Task: estimate the DFT-HSE06 result for C₈H₇CuF₃N₄O₄S [Cc, no. 9].
Answer: highest Cu on-site moment magnitude within atom-centered spheres 0.74 Bohr magnetons

Q: What does DFT-r2SCAN give for IrMgO₆Rh [P3̄1c, no. 163]?
A: The Rh magnetic moment is 0.40 Bohr magnetons, the Ir magnetic moment is 0.61 Bohr magnetons and the O magnetic moment is 0.20 Bohr magnetons.